crystal	symmetry	system	theory	remark	result	experimental value
Cu	Fm-3m	(111) surface, 8.4 Å film	r²SCAN	doubtful: it includes the strain energy of another functional's geometry	surface formation energy 1.5 J/m2	Cu (Fm-3m): mean surface energy = 1.73 J/m² (at high temperature, zero creep)
ZrTiSi2	Pmn21	(010) surface, 13.4 Å film	PBE+rVV10L	-	DOS near EF (about ±0.2 eV) 0.574 states/eV per atom	-
alpha-CsHF2	#140	-	HSE06@PBE	-	computed max. energy gap near EF 8.808 eV; computed energy gap between occupied and unoccupied states 8.808 eV	-
HfZr5N6	#2	lead atom occupying a zirconium lattice site (site 2 of 3), 1 out of 10	GGA-PBEsol	-	DOS near EF (about ±0.4 eV) 0.301 states/eV per atom	-